Task: estimate the DFT (PBEsol) result for LaIrIn2 (space group Cmcm).
Answer: formation energy from the elements -0.58 eV atom⁻¹

Task: estimate the DFT (PBEsol) result for trigonal MoHfCN (space group P31m).
Answer: formation energy from the elements -0.60 eV atom⁻¹

Task: estimate the LAK result for rhombohedral Al₉NiTi₂Pt₃ (space group R3) (remark: doubtful: it includes the strain energy of another functional's geometry).
Answer: formation energy from the elements -0.55 eV atom⁻¹

Q: What does vdW-DF3-opt1 give for orthorhombic Mo₃V₂Ta₃ (space group Immm) (remark: doubtful: it includes the strain energy of another functional's geometry)?
A: The formation energy from the elements is -0.13 eV atom⁻¹.

Q: What does PET-OMat-S (machine-learned potential) give for orthorhombic VTi₇Si₈ (space group Pmmm)?
A: The formation energy from the elements is -0.50 eV atom⁻¹.

Q: What does PET-OMat-S (machine-learned potential) give for TiNbMnRu (space group P4mm)?
A: The formation energy from the elements is -0.39 eV atom⁻¹.

Q: What does DFT (PBEsol) give for cubic GaInAgLa (space group F-43m)?
A: The formation energy from the elements is -0.42 eV atom⁻¹.

Q: What does PET-OMat-S (machine-learned potential) give for monoclinic Al₆NiTi (space group C2/m)?
A: The formation energy from the elements is -0.28 eV atom⁻¹.

Q: What does DFT-LDA give for orthorhombic GaCd₃ (space group Cmcm) (remark: doubtful: it includes the strain energy of another functional's geometry)?
A: The formation energy from the elements is 0.08 eV atom⁻¹.

Task: estimate the r2SCAN+D4+SOC result for monoclinic La₆NSe₃S₂ (space group C2/m) (remark: doubtful: it includes the strain energy of another functional's geometry).
Answer: formation energy from the elements -2.23 eV atom⁻¹

Q: What does SevenNet-l3i5 (machine-learned potential) give for cubic Rh₅AgSe₈ (space group F-43m)?
A: The formation energy from the elements is -0.38 eV atom⁻¹.

Task: estimate the PET-OMat-S (machine-learned potential) result for Cd6Se4TeS (space group C222).
Answer: formation energy from the elements -0.59 eV atom⁻¹